First-principles data

compound	case	method	remark	d_min(F_ads–Rh_surf) [angstrom]	F-Rh bond length to surface (max) [angstrom]	height along the surface normal, measured from the adsorbate-free slab's topmost heavy atom [angstrom]
adsorbate-free Rh(111)	F atom (bonded to 2 Rh of the surface) of reacted ClF3 (split into Cl (on Rh) and 3 × F (on Rh)), θ = 1.01 nm⁻²	r2SCAN+rVV10	other products may be lower	2.12	2.13	1.6